DFT results

Measurements on AlP (F-43m) find a band gap of 2.43 eV. HSE03 gives wurtzite AlP (space group P6_3mc, no. 186) a calculated energy gap of 2.50 eV.

GGA-PBEsol gives HgCd3S3Se (space group P3m1, no. 156) a ΔHf of -0.49 eV/atom.